Calculated properties

| formula | space group | system | functional | remark | result |
|---|---|---|---|---|---|
| (101) face of α-cristobalite (SiO2) bearing 4.9 single silanols (≡Si–OH) per square nanometre | - | reaction O-InEt2* + NH3 → O-InEt(NH2)* + C2H6 (co-reactant's ligand exchange; following O-H* + InEt3 → O-InEt2* + C2H6; the grafted In is bonded to one O and one OH of the surface), 1.63 nm² cell | r2SCAN+rVV10 | - | lower bound on the imaginary barrier frequency ω‡ 1186 1/cm |
| OH-terminated α-Al2O3(0001) with a bridging-OH coverage of 15.3 per nm² | - | reaction O-H* + Sb(NMe2)3 → O-Sb(NMe2)2* + HNMe2 (first ligand exchange), 1.37 nm² cell | ωB97M-V//r2SCAN+rVV10 | r2SCAN+rVV10 missed its lab check on barriers; includes a rearrangement after desorption | overall barrier height, largest energy difference between any state and a later, higher one, counting desorption 0.81 eV |
| HfZrO4 | Pc | Sr on Hf's site next to a vacancy of O, polar orthorhombic phase, Hf and Zr in alternate (001) planes, charge +1, spin 1/2, on the O site with 2 Hf and 1 Zr at a mean 2.11 Å, about C1 symmetry, nucleus: Sr with 7 O at 2.30 to 2.72 Å, part of the defect, 2.65 Å from the atom with the most spin | HSE06 | this charge is never the stable one; the isotropic part lacks core polarization | smallest-magnitude principal value of the ⁸⁷Sr hyperfine tensor -0.42 MHz; ⁸⁷Sr hyperfine principal value A_2 (ordered by magnitude) -0.44 MHz; ⁸⁷Sr hyperfine principal component A_zz (largest in magnitude) -5.46 MHz |
| cubic Al | Fm-3m, #225 | Rh randomly substituted for Al, 2.9 per 100 lattice sites | LDA on PBEsol geometries | - | density of states at the Fermi level 0.39 states/(eV atom) |
| monoclinic HfO2 | P21/c, #14 | W replacing Hf neighboring a Hf-site vacancy, charge -1, spin 1/2, about C1 symmetry, nucleus: Hf with 7 O at 2.05 to 2.26 Å, 3.63 Å from the atom with the most spin | HSE06 | this charge is never the stable one; the isotropic part lacks core polarization | ¹⁷⁷Hf Fermi contact hyperfine interaction -1.63 MHz; ¹⁷⁷Hf anisotropic hyperfine parameter b (A∥ = a + 2b) 0.09 MHz |
| tetragonal WSi2 | I4/mmm, #139 | 0.2 at.% excess W | r2SCAN + dilute-defect thermodynamics | this method missed its lab check on diffusion in compounds; a lower path may exist; uses lower magnetic states in which it wasn't relaxed; may not be converged with the cell's size | Q_eff for basal-plane diffusion via divacancies at 300 °C, E_f + E_m 9.24 eV |
| 4H-SiC | P63mc | Nb on Si's site, 4H polytype, charge -1, spin 1, on the quasi-cubic site of Si, about C3v symmetry, nucleus: Si with 4 C at 1.88 to 1.90 Å, 4.52 Å from the atom with the most spin, mean of 3 alike | r2SCAN on HSE06 geometries | the isotropic part lacks core polarization | ²⁹Si isotropic hf coupling (A_xx + A_yy + A_zz)/3 -3.13 MHz; ²⁹Si anisotropic hyperfine parameter b (with A∥ = a + 2b) -0.12 MHz |
| subsurface B interstitial in NiSi(010) (Ni/Si termination) | - | axes b < a < c, 1.7 B atoms/nm², most stable site 2.15 to 4.3 Å deep | rev-vdW-DF2 | - | z(B) − z(top atoms of clean surface) -3.22 Å; r(B–nearest Ni) 2.09 Å; r(B–nearest Si) 2.10 Å; AIM atomic charge q_B -0.89 e |
| rearranged bare C54-TiSi2(001) carrying 5.1 adsorbed F per nm² | - | removal of one surface atom as TiF(g), 1.57 nm² cell | RPBE//r2SCAN+rVV10 | not checked against measurements; a rebuilt layer, which a real surface needn't reach; an upper bound | E_rem, lowest value among the sites found, any ligands sourced from the surface 5.21 eV |
| bare Ti(0001) substrate | - | ordered monolayer of the carboxylic acid C11H5F17O2 (R-COOH → RCOO* + ½ H2, R = 1H,1H,2H,2H-perfluorodecyl), 2.69 molecules per nm², 1 per cell | rev-vdW-DF2 | this kind of calculation missed its lab check; r2SCAN+rVV10's magnetism here may be an artefact; such tilts were far too large; a carboxylate has bent over, and binds through its carbon too; without spin, though the layer may be magnetic | inclination of the molecular tails to the surface normal 50 deg |
| subsurface F (interstitial) at stepped Ir(211) | - | 1.4 F atoms/nm², most stable site 2.15 to 4.3 Å deep | RPBE on rescaled rev-vdW-DF2 geometries | the same calculation in rev-vdW-DF2 missed its lab check on pure metals; metastable, as a structure with a displaced host atom lies over 1 eV lower | absorption energy E_abs of F referenced to HF(g) − 1/2 H2(g) (negative when exothermic) 6.86 eV; relative energy vs. surface F 7.04 eV |
| cation-codoped polar orthorhombic ZrO2 containing Ba (6.25% of cation sites) and Nb (12.5% of cation sites) | - | stress-free, one quasi-random Zr26Nb4Ba2O64 cell, lowest unconstrained path found for polarization reversal in 32 formula units | LDA | not checked against measurements | polarization reversal barrier 8.8 meV per formula unit |
| periclase (MgO) | - | Rh replacing Mg, net spin 0 μB at charge +1 and 1 μB at charge 0 | HISS | such barriers missed their lab check, and real ones can be far lower | E_b (Marcus), electron capture, q = +1 0.49 eV; classical barrier for hole capture at charge state 0 (configuration-coordinate diagram) 1.19 eV; Marcus barrier for hole capture in charge state 0 0.86 eV |
| aqueous cleavage of the Si-C bond of SiH-CH2 at a corner of the cage Si4(CH2)6, whose other corners bear H (a cluster model of SiC) by HF | - | 3 further explicit waters, etchant at 1 mol/L, direct path with no adduct | r2SCAN-D4/SMD//B3LYP-D4 | this method missed its lab check | largest free energy barrier at 25 °C measured from the reactants or any preceding minimum 184.3 kJ mol⁻¹; log10 of the Eyring rate constant per bond (s⁻¹) at 25 °C and 1 M etchant -19.5 |
| bare GaAs (110) substrate | - | C atom (in C4H10Ga; bonded to 3 H and C; one of 2 alike) of reacted GaEt3 (split into C4H10Ga (on As) and C2H5 (on Ga)), coverage 0.74 per nm² | r2SCAN ΔSCF on r2SCAN+rVV10 geometries | not checked against measurements; other products may be lower | C 1s chemical shift ΔE_b against C with 3 H and one C as neighbours in triethylgallium vapour -0.85 eV; initial-state part of the C 1s shift (relative to C bonded to 3 H and C in gaseous GaEt3) 0.82 eV; final-state effect on the C 1s BE shift relative to C bonded to 3 H and C in gaseous GaEt3 -1.67 eV |
| adsorbate-free Rh(111) | - | C atom (bonded to 3 H and N; one of 6 alike) of intact adsorbed Al(NMe2)3, coverage 1.01 per nm² | PBEsol ΔSCF on r2SCAN+rVV10 geometries | its lab check passed, but had no case like this | C 1s binding energy (referenced to the Fermi level, calibrated to one measured line) 285.25 eV |
| reaction TiCp2* → Ti(cyclo[CCHCHCHCH])(Cp)* + H* on Si/Ti-terminated Ti5Si3(0001) | - | - | optB88-vdW//rev-vdW-DF2 | this method puts whole depositions too far uphill; the program warned about an electronic state; an adsorbate's ring lies on the surface, and has nearly left its metal | Δ_rE for separately adsorbed species -1.13 eV |
| (2×1)-reconstructed Ge(100) with SH/H-capped dimers (one of each per dimer), every SH on the same side of the row | - | etch step (*Ge)2(*GeH)Ge(SH) + HF(g) + HF(g) → (*Ge)2(*GeH)GeF + HF(g) + H2S(g) (HF replacing SH, with a second HF as the proton's relay), at a site where one Ge atom starts bonded to S at 2.26, Ge at 2.45, Ge at 2.46, Ge at 2.50 Å, 1.28 nm² cell | rev-vdW-DF2//r2SCAN+rVV10 | not checked against measurements | total adsorption energy of both molecules before reaction, negative if bound -0.90 eV |
| bare bixbyite In2O3(111) | - | etch step CF3I(g) → CF3 (on 1 O) + I (on 3 In) (CF3I breaking its C-I bond), 1.78 nm² cell | r2SCAN+rVV10 | charges from the smooth valence density | total Bader charge of the gas-derived atoms at the transition state -0.06 e; combined Bader charge of the atoms originally in the gas phase, with the products still adsorbed 0.03 e |
| bilayer of HfSSe (Se-Hf-S from the bottom) on GaSe midway between AbbA BcA and AbbA CaB stacking | - | sites lettered from the bottom, anions in capitals, strained to a common lattice | LDA | not checked against measurements | E − E(AbbA BcA) 22.79 meV per unit cell; vdW gap d_vdW (atomic plane to atomic plane) 3.146 Å; potential step ΔV (upper minus lower vacuum) -4.1 mV |
| hexagonal Ru | P63/mmc, #194 | Ti randomly substituted for Ru, 12.0 per 100 lattice sites | PBEsol | - | density of states at the Fermi level 0.86 states/(eV atom) |
| the reaction C2H2* → 2 CH* on Co/Si-terminated CoSi2(110) | - | - | rev-vdW-DF2 | not checked against measurements | Δ_rE for separately adsorbed species 0.26 eV |
| RhCl(CO)2 + CH3SH → Rh(CH3S)(CO)2 + HCl (gas-phase protonolysis) | - | - | CCSD(T)//ωB97X-D3(BJ) | the same calculation in ωB97M-V missed its lab check on transition metals' reaction enthalpies | enthalpy of reaction at 298 K -5.8 kJ mol⁻¹ |
| wurtzite GaN | P63mc | Be on Ga's site next to Fe on Ga's site, in its lowest form at each charge | HSE06 | not checked against measurements | V_rel (q = +1, E_F = VBM) -5.1 Å3; relaxation volume for q = +1, E_F at the CBM 1.0 Å3; strain derivative of the defect formation energy, dE_f/dε, for biaxial tension in the (001) plane, q = +1, E_F at the VBM 135 meV/%; dE_f/dε for uniaxial stress ∥ [100] (ε > 0 in tension, q = +1, E_F = E_VBM, min. over orientations) 20 meV/%; strain coefficient of the formation energy (tension positive) for uniaxial loading along [100] with free lateral relaxation, most positive over orientations, charge +1, Fermi level at E_V 74 meV/% |